Computed values

Task: estimate the r²SCAN result for TlNa2SbI6 in R3, rhombohedral.
Answer: theoretical widest gap near the Fermi level 2.140 eV and theoretical gap between filled and empty levels 2.140 eV

Task: estimate the HISS+SOC result for Sn8Ge2S9Se in P1 (remark: doubtful: the k-points may have missed a band edge, or a crossing of bands).
Answer: theoretical gap between filled and empty levels 0.173 eV

Q: What does r²SCAN give for the strontium lanthanum fluoride SrLaF5 in C2/c, monoclinic?
A: The density is 5.072 g/cm³, the mean distance to the nearest neighbour is 2.422 Å, the lattice constant a is 4.395 Å, the lattice constant b is 16.29 Å, the lattice constant c is 5.887 Å and the β of the conventional cell is 92.66 °.

Q: What does HSE06 give for a neutral Mo vacancy in TiMoPd6 in Pmm2 (32-atom cell)?
A: The density of states within about 0.4 eV of the Fermi level is 0.456 states/eV per atom.

Task: estimate the r²SCAN result for Na substituting for Li in Li2CuAs in P-3m1 (1 in 36).
Answer: lattice constant a 4.162 Å, lattice constant c 7.976 Å, mean distance from the doped site to its 11 nearest neighbours 2.828 Å and change in volume per atom 1.000 %

Task: estimate the rMS-RPBEl result for V_Ga^{0} (site 3 of 3) in Mg6Ga5Al intermetallic in Immm, orthorhombic (36-site supercell).
Answer: density of states within about 0.4 eV of the Fermi level 0.365 states/eV per atom

Task: estimate the vdW-DF-cx result for the (010) facet of yttrium hafnium nitride YHf5N6 in C2/m, monoclinic (9.6 Å thick).
Answer: density of states within about 0.2 eV of the Fermi level 0.429 states/eV per atom

Q: What does HSE06 give for the (100) facet of zirconium selenide Zr3Se2 in I4/mmm, tetragonal (5.5 Å thick)?
A: The theoretical band gap is 0.00 eV.